Computed values

formula; space group; system; functional; remark; result; measured
CrNb2CN2; I4/mmm; -; PET-OMat-S (machine-learned potential); -; "second-order elastic constant C44 64.39 GPa; νH 0.307; longitudinal sound speed in the polycrystalline material 7.017 km s⁻¹; transverse sound velocity vt of the polycrystalline aggregate 3.701 km s⁻¹; Debye temperature from elastic wave velocities 559.9 K"; -
Co2 Sn3; C2/m; -; PET-OMat-S (machine-learned potential); -; "GH 31.66 GPa; E_Hill 84.80 GPa; ΔE (vs. P63/mmc phase) 78.63 meV per atom; νH 0.339; longitudinal sound speed in the polycrystalline material 4.011 km s⁻¹; transverse sound velocity vt of the polycrystalline aggregate 1.978 km s⁻¹"; -
Mo6 Nb1 Ta5; Immm; under an applied pressure of 6 GPa; PBEsol; -; mean density of states in a window of roughly ±0.4 eV centred on EF 0.676 states/eV per atom; -
Ca1 O5 Te2; C2/c; -; SevenNet-l3i5+D3(BJ) (machine-learned potential); -; E_f -1.70 eV per atom; -
Ce1 Ga1; Cmcm; (001) in-plane biaxial strain of +2%; PET-OMat-S (machine-learned potential); -; volume 26.1 Å³/atom; -
Be1 Cd3 S4; I-42m; +1% uniaxial strain parallel to [110]; PET-OMAD-S (machine-learned potential); -; "total energy per atom referenced to zero strain 0.457 meV per atom; uniaxial stress (tension positive) 0.688 GPa"; -
Lu3Ga2Al2N7; R3m; -; PET-OMat-S (machine-learned potential); -; volume 11.0 Å³/atom; -
Cs2TeCl4I2; I4/m; -; HSE06; -; conduction-band effective mass 0.49 m₀; -
Au2 V1; Immm; -; PBEsol+SOC; not the ground state; total magnetic moment per atom 0.55 μB per atom; -
niobium carbide; F-43m; -; PET-MAD-S 1.6 (machine-learned potential); -; Debye temperature from elastic wave velocities 456.2 K; NbC (NaCl type, Fm-3m): Debye temperature 761 K (calorimetric)
Cs3RbCl4; Im-3m; -; PBEsol; -; bulk modulus B0 19 GPa; -
Au2 In1 Zr3; P4/mmm; -1% uniaxial strain parallel to [001]; LDA; doubtful; total energy per atom referenced to zero strain 0.304 meV per atom; -
Be2 S1 Te3 Zn2; R3m; -; r2SCAN+D3(BJ); -; calculated energy band gap 1.23 eV; -
Au1 Co1 In2 Pd2; P-4m2; -; r2SCAN; -; total magnetic moment per atom 0.31 μB per atom; -
Ag1 Ir7; Fm-3m; -; PBEsol; -; "νH 0.287; longitudinal sound speed in the polycrystalline material 5.207 km s⁻¹; transverse sound velocity vt of the polycrystalline aggregate 2.846 km s⁻¹; Debye temperature from elastic wave velocities 389.2 K"; -
Ag4Ga4SeSTe6; Pm; -; PET-MAD-S 1.6 (machine-learned potential); -; lowest zone-center optical phonon frequency (negative if imaginary) -34.62 cm⁻¹; -
Mn1 Na2 S2; Ibam; at the lattice parameters of Na2CoS2; LDA; -; total magnetic moment per atom 0.99 μB per atom; -
Ag3 Fr1 Rb2 Sb2; R-3m; -; r2SCAN; -; Debye temperature from elastic wave velocities 132.4 K; -
Ga4 Hg1 P4 Te1; R3m; -; HSE06; -; calculated energy band gap 0.37 eV; -
Pt6 Y1 Zr1; P4/mmm; -; r2SCAN; -; "D_calc 16.78 g/cc; average nearest-neighbour interatomic distance 2.833 Å; lattice parameter a 4.060 Å; unit-cell edge length c 8.111 Å; mean Zr-site bond distance (CN = 12) 2.837 Å"; -
CsK2AsO4; I-42m; +1% uniaxial strain along [110]; HSE06; -; strain averaged over the two transverse directions -0.447 %; -
Pt2 Sn1 U1; P6_3/mmc; -; PET-OMat-S (machine-learned potential); doubtful: it relaxed to a cell whose proportions differ from the given one's by over 8%; volume 22.5 Å³/atom; -
ordered Cd0.6Hg0.4Te; Imm2; -; HSE12; -; calculated energy band gap 1.05 eV; -
C9H9ClN2O2; P-1; -; r2SCAN+D3(BJ)-ATM; -; calculated min. direct gap 2.772 eV; -